First-principles data

When TlBO3 (space group R-3c) (gap: HSE06) is calculated with the Bethe-Salpeter equation (on r2SCAN's bands, from HSE06's gap), the optical gap (first bright exciton, based on the HSE06 fundamental gap) is 2.85 eV. When alpha-ThCl4 (gap: HSE06) is calculated with the Bethe-Salpeter equation (on r2SCAN's bands, from HSE06's gap), the optical gap (first bright exciton, based on the HSE06 fundamental gap) is 4.49 eV. When Na2PtH6 (space group Fm-3m) (gap: HSE06) is calculated with the Bethe-Salpeter equation (on r2SCAN's bands, from HSE06's gap), the optical gap (first bright exciton, based on the HSE06 fundamental gap) is 4.81 eV.